Compound & Space group & System & Theory & Result \\
\hline
Sr$_{3}$Ga$_{3}$Ge$_{2}$SbO$_{14}$ & P321, No. 150 & under biaxial strain of +1.5% in the (0001) plane & r2SCAN+D3(BJ) & lowest optical phonon at the zone centre (negative if imaginary) 47.41 cm⁻¹; mean electronic relative permittivity 3.239; long-wavelength refractive index (mean over directions) 1.800; birefringence (extraordinary less ordinary index) 0.013 \\
HfCoNiSi2 & I-4m2 & - & PET-OMat-S (machine-learned potential) & lowest optical phonon at the zone centre (negative if imaginary) 135.4 cm⁻¹ \\
Cu3BiS4 & I-42m & - & PET-MAD-S 1.6 (machine-learned potential) & lowest optical phonon at the zone centre (negative if imaginary) 67.48 cm⁻¹ \\
GeIn$_{4}$STe$_{6}$ & P$\bar{3}$m1, No. 164 & - & rVV10 & lowest optical phonon at the zone centre (negative if imaginary) -123.8 cm⁻¹ \\
MgAg$_{2}$TiS$_{4}$ & I$\bar{4}$, No. 82 & - & MACE-MPA-0 (machine-learned potential) & lowest optical phonon at the zone centre (negative if imaginary) 44.88 cm⁻¹ \\
WCoPt & Imm2, No. 44 & ε_[010] = +2%, uniaxial & GGA-PBEsol & lowest optical phonon at the zone centre (negative if imaginary) 120.2 cm⁻¹ \\
Rb$_{3}$ReO$_{4}$ & I$\bar{4}$2m, No. 121 & fixed Cs$_{3}$ReO$_{4}$ cell & r2SCAN+D3(BJ) & lowest optical phonon at the zone centre (negative if imaginary) 46.13 cm⁻¹; mean electronic relative permittivity 2.840; long-wavelength refractive index (mean over directions) 1.685; birefringence (extraordinary less ordinary index) -0.040 \\
ordered Na$_{0.5}$Li$_{0.5}$BeSb & P$\bar{3}$m1, No. 164 & ε_[11$\bar{2}$0] = +2.4%, uniaxial & PET-OMAD-S (machine-learned potential) & lowest optical phonon at the zone centre (negative if imaginary) 52.85 cm⁻¹ \\
Cs$_{4}$HgP$_{2}$ & R$\bar{3}$m, No. 166 & - & GGA-PBEsol & lowest optical phonon at the zone centre (negative if imaginary) 31.74 cm⁻¹ \\
In5N2PAs2 & R3m & +2.4% biaxial strain in the (0001) plane, other dimensions held & r2SCAN meta-GGA & lowest optical phonon at the zone centre (negative if imaginary) 35.20 cm⁻¹ \\
Zr4CO & P2/m & - & HSEsol & lowest optical phonon at the zone centre (negative if imaginary) 123.3 cm⁻¹ \\
Hf$_{2}$TiCoV$_{4}$Ge$_{4}$ & Amm2, No. 38 & pressurized to 5 GPa & GGA-PBEsol & lowest optical phonon at the zone centre (negative if imaginary) -60.15 cm⁻¹ \\